Simulation summary

Crystal, Space group, System, Theory, Remark, Result
tetragonal Sr₂CoWO₆(1 0 0), -, thickness t = 11.0 Å, r²SCAN+rVV10, not the ground state, EA 4.26 eV
Rb8K4As3P, Imm2, -, SG4, -, volume 39.6 Å³ per atom
fergusonite LuNbO₄, "C2/c, #15", "bismuth-for-niobium substitution, 1-in-4 replacement", DFT-HSE06, -, theoretical largest energy gap near the Fermi level 3.791 eV; theoretical E_gap (HOMO-LUMO) 3.791 eV
Bi2 Sb3 Te1 Y6, "P1̄, #2", "indium-for-antimony substitution (site 1 of 2), 1-in-9 replacement", DFT-PBEsol, -, DOS near EF (about ±0.4 eV) 0.266 states/eV per atom